Computed values

- Zr3Ti2Ag [P4/mmm]: r2SCAN-L DOS near EF (about ±0.4 eV) 1.100 states/eV per atom
- Nb3Au2 [I4/mmm]: N12-SX DOS near EF (about ±0.4 eV) 0.465 states/eV per atom
- Hf2IrAl3 [P63/mmc]: HSE06 DOS near EF (about ±0.4 eV) 0.604 states/eV per atom
- Cu2SnS2Se [Cmc21], (110) surface, 5.8 Å film: optB86b-vdW calculated minimum direct band gap 0.653 eV